Calculated properties

| compound | system | functional | remark | result |
|---|---|---|---|---|
| N₂H₄ adsorbed on Ru(101̄5) precovered with 1.2 chd per nm² | 1.69 nm² cell, chd: 1,3-cyclohexadiene | RPBE//rev-vdW-DF2 | the same calculation in rev-vdW-DF2 missed its lab check on clean surfaces | chemisorption or physisorption energy (negative if bound) -0.82 eV |
| Rh(CH₂CHCH₂)(CO)₂ on the (100) surface of rhodium | - | optB88-vdW//rev-vdW-DF2 | the same calculation in rev-vdW-DF2 missed its lab check | chemisorption or physisorption energy (negative if bound) -3.59 eV; formation energy relative to Rh(s), CH₄(g), H₂O(g) and H₂(g) 3.85 eV |
| N₂H₄ on Mo(110) with 12.5 preadsorbed CO per nm² | slab area 1.12 × 10⁻¹⁴ cm² per cell | rev-vdW-DF2 | this method missed its lab check on clean surfaces | chemisorption or physisorption energy (negative if bound) -1.65 eV; ΔΔE_ads vs. clean surface (positive = weaker binding) 0.08 eV |
| HCOOH adsorbed on Ir(111) precovered with 2.9 PF3 per nm² | 1.03 nm² cell | r2SCAN+rVV10//rev-vdW-DF2 | the same calculation in rev-vdW-DF2 missed its lab check on clean surfaces | chemisorption or physisorption energy (negative if bound) -0.96 eV; ΔΔE_ads vs. clean surface (positive = weaker binding) 0.00 eV |